{"compound": "surface-hydroxylated (0001) α-Al2O3 (areal density of bridging OH = 15.3 nm⁻²)", "system": "surface O atom (bonded to H and 2 Al, and to Al of the adsorbate; donating 2 H bonds to O; 0.1 Å above the adsorbate-free surface's top heavy atom) beside the adsorbed product of the step O-AlMe2* + H2O → O-AlMe(OH)* + CH4 (earlier: AlMe3 monomer binds at O-H and loses Me as CH4), 0.73 nm⁻² coverage", "method": "HSE06 ΔSCF on r2SCAN+rVV10 geometries", "remark": "its lab check passed, but had no case like this; the product may have lower forms", "core-level O 1s binding energy (from the vacuum level of the adsorbate-free surface, calibrated to one measured line) [eV]": 536.14, "core-level O 1s binding-energy shift (relative to the substrate's own line) [eV]": 1.98}
{"compound": "monoclinic HfO2", "space_group": "P21/c", "system": "interstitial C, net spin 1 μB at charge +3 and 0 μB at charge +2, in a metastable form at charge +3", "method": "HISS", "remark": "one charge is never the lowest (negative U); such values missed their lab check", "relaxation energy (charge +3, from the geometry of charge +2) [eV]": 1.47, "Huang Rhys factor (charge +3, from the geometry of charge +2)": 40, "effective phonon energy (charge +3, along the +3/+2 configuration coordinate) [meV]": 33, "relaxation energy (charge +2, from the geometry of charge +3) [eV]": 1.82, "Huang Rhys factor (charge +2, from the geometry of charge +3)": 43, "effective phonon energy (charge +2, along the +3/+2 configuration coordinate) [meV]": 39}
{"compound": "w-Al0.75Sc0.25N:Ga with Ga at 16.7% of cation sites", "system": "(0001)-oriented film at -2% biaxial strain, single Al28Sc12Ga8N48 special quasirandom structure", "method": "PBEsol", "remark": "the same calculation in HSE06 missed its lab check", "computed band gap (counting any defect levels) [eV]": 3.55}
{"compound": "gas-phase insertion Ru(CH3)Cp(CO)2 + SiH2 → Ru(SiH2CH3)Cp(CO)2", "method": "r2SCAN-D4 on a saddle from the learned potential OrbMol-v2", "remark": "not checked against measurements; DFT didn't confirm this saddle", "transition-state electronic energy relative to the separated reactants (singlet path) [kJ/mol]": 17.2}
{"compound": "a-InGaZnO4:O_i", "system": "charge 0, as a peroxide ion, with O bonded to Ga at 1.86 Å, and O bonded to Zn at 2.01 Å, In at 2.15 Å", "method": "r²SCAN", "remark": "a learned potential made the glass", "O-O bond length [Å]": 1.477, "highest harmonic wavenumber of the defect's atoms, with the host held [cm-1]": 899, "mean Bader charge of that O [e]": -0.70}
{"compound": "clean Si-Co-Si trilayer-terminated CoSi2(111)", "system": "Cl atom (bonded to Al, and to Si of the surface; one of 2 alike) of intact adsorbed AlCl3, 0.91 nm⁻² coverage", "method": "r2SCAN ΔSCF on r2SCAN+rVV10 geometries", "remark": "its lab check passed, but had no case like this", "core-level Cl 2p3/2 binding energy (from the Fermi level, calibrated to one measured line) [eV]": 199.03}
{"compound": "OH⁻ formation from gaseous MnO(OH)2 by electron-induced ion-pair dissociation, leaving MnO(OH)⁺", "method": "r2SCAN-D4//ωB97X-D3(BJ)", "remark": "not checked against measurements", "thermochemical threshold energy at 0 K [eV]": 11.09}
{"compound": "WOF(a) → WO(a) + F(a) on the W(110) facet", "method": "rev-vdW-DF2", "W-F distance in the transition state (breaking bond) [Å]": 3.17, "magnitude of the transition state's imaginary frequency (rigid slab) [cm-1]": 158, "net Bader charge on the adsorbate in the transition state [e]": -1.19, "zero-point correction to the forward barrier [eV]": -0.02}